Computed values

ZrSc$_{3}$Ge$_{2}$C$_{2}$ (space group P3m1), Ti atom occupying a Zr lattice site, 1 in 4 by DFT-HSE06 => substitution energy 0.10 eV
hafnium germanate (HfGeO$_{4}$) (space group C2/c), Pb atom occupying a Hf lattice site, 1 in 4 by SevenNet-0 (machine-learned potential) => substitution energy 9.16 eV
β-gallium selenide (space group P6$_{3}$/mmc), Fe atom occupying a Se lattice site, 1 in 16 by PET-OMat-S+D3(BJ) (machine-learned potential) => substitution energy 3.70 eV
rhombohedral LaGaO3 (space group R-3c), Hg substituting for Ga, 1 in 6 by DFT-HSE06 (remark: doubtful: it includes the strain energy of another functional's geometry) => substitution energy 7.40 eV
magnesium telluride (MgTe) (space group R-3m), Bi atom occupying a Mg lattice site, 1 in 14 by rVV10 => substitution energy 2.47 eV
zircon-type ZrSiO$_{4}$, W atom occupying a Si lattice site, 1 in 6 by mBEEF => substitution energy 6.54 eV
In$_{4}$Te$_{2}$SeS (space group R3m), Si atom occupying an In lattice site (site 1 of 4), 1 in 16 by HSE06+D3(BJ) (remark: doubtful: it includes the strain energy of another functional's geometry) => substitution energy 1.85 eV
ZnAu$_{2}$Mg$_{3}$ (space group P4/mmm), Hg atom occupying an Au lattice site, 1 in 16 by PET-OMAD-S (machine-learned potential) => substitution energy 0.66 eV
L12 ZnCu$_{3}$, Au atom occupying a Cu lattice site, 1 in 24 by DFT-r2SCAN => substitution energy -0.13 eV
MnSc$_{2}$S$_{4}$ (space group C2/m), Au atom occupying a Mn lattice site, 1 in 4 by DFT-HSE06 => substitution energy 3.53 eV
Sn$_{4}$AlAg$_{3}$Ca$_{2}$ (space group C222), Ge atom occupying a Sn lattice site (site 3 of 3), 1 in 12 by DFT-PBEsol => substitution energy -0.08 eV
Pb$_{7}$S$_{2}$Te$_{5}$ (space group P-1), In atom occupying a Pb lattice site (next to 3 S and 3 Te), 1 in 14 by SCAN+rVV10 (remark: doubtful: it includes the strain energy of another functional's geometry) => substitution energy 0.43 eV
Mg$_{4}$As$_{3}$ (space group I-43d), Pb atom occupying a Mg lattice site, 1 in 16 by PBEsol+SOC => substitution energy 1.38 eV
stannite-type ZnCu$_{2}$SiTe$_{4}$, Nb atom occupying a Zn lattice site, 1 in 4 by PET-OMat-S (machine-learned potential) => substitution energy 2.02 eV
Hg$_{2}$MgS$_{3}$ (space group Imm2), In atom occupying a Hg lattice site, 1 in 10 by rVV10 (remark: doubtful: it includes the strain energy of another functional's geometry) => substitution energy -0.76 eV
NiRuCa$_{2}$Ge$_{2}$ (space group P-4m2), Co atom occupying a Ru lattice site, 1 in 4 by DFT-HSE06 (remark: doubtful: it includes the strain energy of another functional's geometry) => substitution energy 0.25 eV